Relaxed structures from a DFT study of one Sr atom on free-standing pristine monolayer GaSe

They can include metastable forms and reference structures, such as a clean host or a free molecule. Learned potentials proposed many of the starting structures, and made any amorphous part.

A slab (Ga32Se32Sr), relaxed in r2SCAN+rVV10:
65
Lattice="15.0029 0 0 -7.5014 12.9929 0 0 0 19" pbc="T T F"
Se 1.876 1.082 6.02
Se 5.648 1.063 5.956
Se 9.353 1.063 5.957
Se 13.125 1.082 6.021
Se -0.001 4.327 6.021
Se 7.5 4.331 5.987
Se 3.744 4.359 5.957
Se 11.256 4.358 5.958
Se -1.878 7.578 5.998
Se 1.875 7.578 5.998
Se 5.594 7.568 5.953
Se 9.406 7.568 5.953
Se -3.755 10.829 6.024
Se -0.001 10.828 5.998
Se 3.753 10.829 6.024
Se 7.5 10.822 6.021
Ga 3.79 2.187 7.131
Ga 7.5 2.156 7.13
Ga 11.212 2.187 7.131
Ga 5.616 5.419 7.13
Ga 9.384 5.42 7.13
Ga 7.5 8.609 7.13
Ga -0.001 2.159 7.155
Ga -1.891 5.418 7.15
Ga 1.888 5.418 7.15
Ga -3.756 8.646 7.15
Ga 3.753 8.646 7.15
Ga -0.001 8.661 7.161
Ga -5.635 11.912 7.158
Ga -1.865 11.921 7.151
Ga 1.862 11.921 7.151
Ga 5.632 11.912 7.158
Ga -0.001 2.179 9.59
Ga 3.806 2.201 9.582
Ga 7.499 2.16 9.565
Ga 11.192 2.201 9.582
Ga -1.899 5.42 9.585
Ga 1.896 5.42 9.585
Ga 5.62 5.42 9.564
Ga 9.379 5.42 9.564
Ga -3.759 8.64 9.585
Ga 3.756 8.64 9.585
Ga 7.499 8.601 9.582
Ga -0.002 8.663 9.6
Ga -5.619 11.904 9.594
Ga -1.862 11.927 9.585
Ga 1.858 11.927 9.585
Ga 5.616 11.904 9.593
Se -0.001 4.337 10.742
Se 7.5 4.332 10.713
Se -3.748 10.825 10.742
Se 3.745 10.825 10.742
Se 1.864 1.078 10.777
Se 5.65 1.087 10.756
Se 9.35 1.087 10.756
Se 13.134 1.079 10.774
Se 3.766 4.354 10.755
Se 11.234 4.354 10.755
Se -1.888 7.573 10.757
Se 1.885 7.573 10.757
Se 5.615 7.556 10.756
Se 9.385 7.557 10.756
Se -0.002 10.841 10.757
Se 7.5 10.846 10.786
Sr -0.004 0.016 13.047

A slab (Ga32Se32Sr), relaxed in r2SCAN+rVV10:
65
Lattice="15.0029 0 0 -7.5014 12.9929 0 0 0 19" pbc="T T F"
Se 1.899 1.081 6.012
Se 5.646 1.067 5.981
Se 9.357 1.069 5.984
Se 13.105 1.08 6.011
Se -0.001 4.348 6.025
Se 7.5 4.333 6.018
Se 3.753 4.378 5.954
Se 11.246 4.375 5.958
Se -1.88 7.594 6.013
Se 1.877 7.593 6.012
Se 5.625 7.59 6.019
Se 9.375 7.589 6.02
Se -3.754 10.832 6.042
Se -0.001 10.841 6.017
Se 3.751 10.832 6.04
Se 7.501 10.846 6.027
Ga 0 2.154 7.094
Ga 3.794 2.208 7.146
Ga 11.212 2.205 7.147
Ga -1.902 5.429 7.147
Ga 1.9 5.429 7.145
Ga 7.499 2.156 7.159
Ga 5.616 5.419 7.16
Ga 9.382 5.419 7.162
Ga -3.755 8.659 7.184
Ga -0.001 8.675 7.177
Ga 3.752 8.659 7.183
Ga 7.5 8.673 7.192
Ga -5.629 11.921 7.183
Ga -1.869 11.924 7.173
Ga 1.867 11.923 7.173
Ga 5.627 11.919 7.181
Ga -0.001 2.127 9.515
Ga 3.788 2.151 9.598
Ga 7.498 2.152 9.592
Ga 11.209 2.154 9.598
Ga -1.953 5.436 9.582
Ga 1.95 5.435 9.581
Ga 5.623 5.407 9.596
Ga 9.375 5.409 9.598
Ga 3.755 8.649 9.616
Ga 7.499 8.644 9.637
Ga -3.759 8.65 9.617
Ga -0.002 8.652 9.615
Ga -5.647 11.857 9.62
Ga -1.867 11.917 9.605
Ga 1.864 11.916 9.605
Ga 5.643 11.856 9.619
Se -0.002 4.321 10.685
Se 7.499 4.324 10.747
Se 1.822 1.064 10.784
Se 5.653 1.077 10.779
Se 9.347 1.077 10.778
Se 13.172 1.066 10.778
Se 3.761 4.324 10.778
Se 11.239 4.325 10.779
Se -1.889 7.564 10.781
Se 1.885 7.564 10.78
Se 5.612 7.557 10.778
Se 9.387 7.558 10.779
Se -3.748 10.828 10.769
Se -0.001 10.827 10.773
Se 3.745 10.827 10.769
Se 7.499 10.818 10.821
Sr -0.007 2.2 13.046

A slab (Ga32Se32Sr), relaxed in r2SCAN+rVV10:
65
Lattice="15.0029 0 0 -7.5014 12.9929 0 0 0 19" pbc="T T F"
Se 7.581 4.261 6.103
Se 5.645 7.675 6.107
Se 13.105 1.062 6.188
Se 11.265 4.291 6.242
Se -3.695 10.788 6.229
Se 7.519 10.859 6.204
Se 9.377 1.049 6.302
Se 3.838 4.32 6.272
Se -1.825 7.549 6.264
Se 9.412 7.557 6.251
Se 0.031 10.769 6.323
Se 3.76 10.825 6.303
Se 1.978 1.113 6.395
Se 5.593 1.064 6.405
Se 0.07 4.369 6.394
Se 1.95 7.484 6.404
Ga -0.025 2.137 7.315
Ga 5.797 5.497 7.28
Ga 7.506 8.669 7.336
Ga 11.268 2.142 7.418
Ga 7.513 2.186 7.422
Ga -1.902 5.396 7.428
Ga 9.354 5.359 7.366
Ga -3.706 8.628 7.404
Ga -5.579 11.857 7.356
Ga 5.651 11.923 7.401
Ga 0.057 8.584 7.471
Ga 3.825 8.646 7.453
Ga -1.853 11.85 7.465
Ga 1.887 11.886 7.465
Ga 3.817 2.296 7.606
Ga 2.018 5.316 7.677
Ga -0.127 2.17 9.701
Ga 5.45 5.637 9.665
Ga -2.067 5.385 9.844
Ga 9.187 5.364 9.803
Ga -3.705 8.598 9.84
Ga 7.515 8.653 9.773
Ga -5.624 11.682 9.761
Ga 5.649 11.911 9.85
Ga 7.434 2.201 9.855
Ga 11.196 2.163 9.87
Ga 0.093 8.517 9.898
Ga 3.836 8.719 9.899
Ga -1.855 11.817 9.89
Ga 1.856 11.899 9.89
Ga 2.984 5.457 9.955
Ga 3.748 2.238 10.1
Se 1.783 0.905 10.795
Se -0.097 4.352 10.764
Se 7.239 4.383 10.939
Se 9.371 7.542 10.933
Se 9.323 1.095 11.02
Se 11.073 4.312 11.02
Se -1.86 7.513 11.045
Se 2.042 7.521 11.043
Se 5.729 7.665 11.031
Se 0.031 10.724 11.042
Se -3.756 10.751 11.035
Se 7.506 10.789 10.996
Se 3.778 10.893 11.041
Se 5.651 0.989 11.052
Se 13.127 1.089 11.055
Se 3.304 3.868 11.85
Sr 0.775 2.67 12.897

A slab (Ga32Se32Sr), relaxed in r2SCAN+rVV10:
65
Lattice="15.0029 0 0 -7.5014 12.9929 0 0 0 19" pbc="T T F"
Se -3.58 10.766 6.94
Se -0.044 4.495 6.983
Se 3.586 10.772 6.974
Se 5.622 1.092 7.109
Se 9.359 1.093 7.1
Se 1.826 1.22 7.15
Se 3.74 4.399 7.072
Se 7.481 4.367 7.122
Se 11.228 4.362 7.108
Se -1.904 7.596 7.132
Se 1.856 7.584 7.123
Se 5.599 7.597 7.11
Se 0.074 10.801 7.065
Se 9.362 7.639 7.168
Se 7.402 10.852 7.205
Se 13.139 1.086 7.284
Ga 5.384 11.712 8.179
Ga -1.756 11.867 8.214
Ga 7.489 2.191 8.264
Ga 11.198 2.205 8.279
Ga 3.752 2.263 8.261
Ga 0.002 2.496 8.254
Ga 1.86 5.431 8.261
Ga -1.91 5.455 8.266
Ga 5.597 5.456 8.273
Ga 9.356 5.453 8.281
Ga -3.769 8.74 8.303
Ga -0.02 8.658 8.272
Ga 3.73 8.662 8.261
Ga 7.457 8.719 8.292
Ga 1.863 11.923 8.269
Ga -4.414 12.334 8.635
Sr -7.208 12.817 9.479
Ga -5.377 10.693 10.388
Ga 3.681 2.169 10.683
Ga 7.459 2.165 10.695
Ga 11.19 2.192 10.692
Ga -1.894 5.415 10.704
Ga 1.863 5.426 10.712
Ga 5.572 5.414 10.704
Ga 9.348 5.414 10.712
Ga 7.414 8.612 10.715
Ga -0.007 8.68 10.702
Ga 3.725 8.662 10.712
Ga 5.338 11.741 10.714
Ga -1.945 11.889 10.678
Ga 1.823 11.916 10.707
Ga 0.048 2.466 10.787
Ga -3.66 8.586 10.765
Se 13.129 1.068 11.684
Se 1.801 1.146 11.762
Se 5.57 1.068 11.812
Se -0.023 10.84 11.847
Se 7.352 10.798 11.832
Se 9.339 1.086 11.864
Se 3.718 4.341 11.866
Se 7.461 4.331 11.854
Se 11.233 4.34 11.873
Se -1.819 7.526 11.905
Se 1.859 7.589 11.85
Se 5.559 7.552 11.902
Se 9.364 7.581 11.868
Se -0.037 4.493 11.996
Se 3.587 10.78 11.989
Se -3.593 10.706 12.06

A slab (Ga32Se32Sr), relaxed in r2SCAN+rVV10:
65
Lattice="15.0029 0 0 -7.5014 12.9929 0 0 0 19" pbc="T T F"
Se 5.521 7.505 6.105
Se 9.446 7.537 6.102
Se 5.656 1.046 6.228
Se 3.7 4.291 6.204
Se 7.507 4.303 6.25
Se 11.261 4.331 6.241
Se -0.025 4.352 6.188
Se 9.397 1.046 6.264
Se -1.878 7.587 6.301
Se 1.851 7.564 6.301
Se 7.523 10.749 6.272
Se 0.034 10.821 6.322
Se 1.868 0.971 6.394
Se 13.099 0.996 6.392
Se 3.839 10.801 6.404
Se -3.782 10.857 6.404
Ga -0.019 2.195 7.316
Ga 5.59 5.398 7.335
Ga 7.483 8.462 7.278
Ga 3.788 2.142 7.355
Ga 7.522 2.135 7.403
Ga 11.223 2.189 7.428
Ga -1.879 5.404 7.417
Ga 1.845 5.378 7.4
Ga 9.381 5.452 7.365
Ga -3.794 8.634 7.422
Ga 3.771 8.596 7.453
Ga -0.005 8.655 7.465
Ga -1.843 11.912 7.464
Ga 1.939 11.89 7.471
Ga -5.738 11.779 7.605
Ga 5.751 11.828 7.674
Ga -0.099 2.268 9.703
Ga 7.186 8.694 9.663
Ga 7.548 2.15 9.839
Ga 3.917 2.268 9.76
Ga 11.15 2.335 9.844
Ga 1.853 5.386 9.849
Ga 5.609 5.398 9.771
Ga 9.294 5.594 9.802
Ga -1.932 5.454 9.869
Ga 3.713 8.55 9.898
Ga -3.847 8.695 9.854
Ga -0.032 8.675 9.89
Ga -1.815 11.931 9.889
Ga 2.015 11.893 9.898
Ga 6.11 10.921 9.95
Ga -5.721 11.867 10.099
Se 13.031 1.148 10.765
Se 1.951 1.242 10.796
Se 7.499 4.346 10.931
Se 9.169 7.772 10.937
Se 5.658 1.117 11.034
Se 9.41 1.094 11.044
Se 3.754 4.337 10.994
Se 11.147 4.486 11.018
Se 5.572 7.438 11.031
Se 1.8 7.515 11.041
Se -1.945 7.611 11.019
Se 3.852 10.704 11.042
Se 0.072 10.843 11.042
Se -0.037 4.321 11.055
Se -3.688 10.845 11.051
Se 7.649 11.425 11.848
Sr -0.081 1.214 12.898

A slab (Ga32Se32Sr), relaxed in r2SCAN+rVV10:
65
Lattice="15.0029 0 0 -7.5014 12.9929 0 0 0 19" pbc="T T F"
Se 2.006 0.974 6.232
Se 5.673 1.034 6.349
Se 9.389 1.031 6.324
Se 13.137 1.038 6.314
Se 0.014 4.297 6.31
Se -1.853 7.547 6.322
Se -3.715 10.762 6.35
Se 3.764 4.279 6.365
Se 7.511 4.291 6.361
Se 11.255 4.295 6.386
Se 1.894 7.542 6.359
Se 5.644 7.535 6.358
Se 9.387 7.539 6.361
Se 0.027 10.779 6.358
Se 3.763 10.781 6.358
Se 7.523 10.79 6.364
Ga 0.175 2.034 7.502
Ga 3.782 2.09 7.484
Ga 7.548 2.113 7.502
Ga 11.296 2.119 7.503
Ga -1.842 5.352 7.499
Ga 1.856 5.358 7.474
Ga 5.635 5.368 7.513
Ga 9.377 5.379 7.523
Ga -3.711 8.598 7.5
Ga 0 8.611 7.506
Ga 3.767 8.62 7.508
Ga 7.516 8.625 7.513
Ga -5.577 11.87 7.484
Ga -1.847 11.86 7.504
Ga 1.891 11.885 7.506
Ga 5.637 11.902 7.475
Ga -1.151 2.796 9.362
Ga 3.786 2.109 9.923
Ga 7.529 2.11 9.931
Ga 11.163 2.2 9.921
Ga -1.979 5.422 9.919
Ga 1.917 5.395 9.909
Ga 5.637 5.377 9.945
Ga -3.72 8.615 9.93
Ga -0.005 8.616 9.942
Ga 3.764 8.621 9.934
Ga 7.51 8.619 9.945
Ga 5.634 11.828 9.91
Ga -5.59 11.857 9.923
Ga -1.854 11.864 9.937
Ga 1.883 11.886 9.942
Ga 9.326 5.408 9.955
Se 5.669 1.046 11.079
Se 9.344 1.029 11.146
Se 12.997 0.973 11.124
Se 3.75 4.278 11.089
Se 7.486 4.281 11.11
Se 11.188 4.334 11.137
Se -0.002 4.454 11.129
Se 1.898 7.544 11.09
Se 5.635 7.54 11.11
Se -1.876 7.584 11.144
Se 9.383 7.565 11.109
Se -3.728 10.757 11.078
Se 0.021 10.781 11.099
Se 3.762 10.774 11.092
Se 7.517 10.802 11.09
Se 2.106 0.916 11.174
Sr 0.094 2.079 12.768

A slab (Ga32Se32Sr), relaxed in r2SCAN+rVV10:
65
Lattice="15.0029 0 0 -7.5014 12.9929 0 0 0 19" pbc="T T F"
Se -0.053 4.484 6.916
Se 3.528 10.719 6.852
Se 0.049 10.765 6.944
Se 5.673 1.087 7.049
Se 9.369 1.075 7.011
Se 3.747 4.369 6.98
Se 11.222 4.362 7.021
Se 1.832 7.543 7.034
Se 5.586 7.549 7.04
Se 7.316 10.771 6.996
Se 1.866 1.163 7.098
Se 7.498 4.368 7.053
Se -1.945 7.622 7.094
Se 9.374 7.649 7.104
Se -3.702 10.863 7.055
Se 13.131 1.057 7.152
Ga 5.326 11.657 8.022
Ga 0.035 2.443 8.106
Ga 3.786 2.217 8.19
Ga 7.523 2.195 8.19
Ga 11.209 2.196 8.173
Ga 1.878 5.396 8.176
Ga 5.588 5.411 8.203
Ga -1.925 5.454 8.193
Ga 9.363 5.465 8.211
Ga 3.703 8.62 8.164
Ga -0.022 8.654 8.195
Ga 7.435 8.699 8.191
Ga -1.736 11.859 8.156
Ga 1.827 11.893 8.159
Ga -3.782 8.782 8.277
Ga -4.223 12.487 8.899
Sr -7.245 12.694 9.2
Ga 3.751 2.12 10.604
Ga 7.508 2.183 10.621
Ga 11.191 2.193 10.585
Ga 0.011 2.36 10.62
Ga -1.899 5.403 10.626
Ga 1.881 5.379 10.624
Ga 5.576 5.383 10.635
Ga 9.363 5.441 10.644
Ga 3.708 8.624 10.614
Ga 7.434 8.629 10.618
Ga -0.009 8.666 10.626
Ga 5.322 11.726 10.578
Ga -1.868 11.918 10.629
Ga 1.824 11.891 10.603
Ga -3.726 8.683 10.723
Ga -5.345 11.547 10.953
Se 13.122 1.027 11.562
Se 1.826 1.082 11.728
Se 5.645 1.089 11.777
Se 9.374 1.064 11.77
Se 3.722 4.312 11.812
Se 7.49 4.343 11.79
Se 11.237 4.326 11.798
Se -1.853 7.536 11.802
Se 1.849 7.543 11.765
Se 5.567 7.548 11.788
Se 9.345 7.609 11.809
Se 0.025 10.81 11.803
Se 7.292 10.779 11.785
Se -0.024 4.39 11.862
Se 3.595 10.753 11.872
Se -3.461 10.707 12.148
